crystal; space group; functional; heat of formation [eV atom⁻¹]
Cs2ZrTe3; Cmcm; r2SCAN; -1.3
vacancy-ordered double perovskite cesium hexabromotellurate(IV); -; r2SCAN+rVV10; -1.3
BaPbV2O7; P2_1; r2SCAN+rVV10; -2.7
Sc2SnTe3Se; R3m; r2SCAN; -1.1